* isolated N adatom on siloxane-terminated α-quartz SiO2(0001): rev-vdW-DF2 (remark: the same calculation in r2SCAN+rVV10 missed its lab check on barriers; the adatom is metastable, as it's lower once it enters or rearranges the surface) hopping diffusion barrier E_hop along the lowest-barrier direction 0.011 eV, Ea for hopping along the second-fastest diffusion direction 0.016 eV
* thermal ALD of TiSi2 on Si-terminated C49-TiSi2(021) (axes a < c < b) from TiF4, then SiH3CH3, doses: 10 Pa for 2 s then 100 Pa for 10 s, with 5 s purges: a mean-field microkinetic model on RPBE//rev-vdW-DF2 (worse than guessing on published processes) (remark: this model missed its lab check; some by-products' volatility is assumed; saturation is unsure, as dense layers rebuild the surface; no growth of TiSi2, with solid SiC favoured; that may be false, as this functional puts deposition too far uphill; not yet steady) net Si deposition per ALD cycle at 400 °C 0.023 atoms/nm², net Ti deposition per ALD cycle at 400 °C 0.00 atoms/nm²